| crystal | space group | functional | energy of formation [eV per atom] |
|---|---|---|---|
| tetragonal ReCoNi₁₂Zn₂ intermetallic | P4/mmm, #123 | r²SCAN | -0.06 |